Zr3Sn in Cmcm; MGGAC; computed E_gap: 0.00 eV [lab value: Zr3Sn (A15, Pm-3n): band gap 0 eV (a metal, no gap)]
W2SeTe3 in Pm, sheet, 4 layers; r2SCAN-L; computed E_gap: 0.00 eV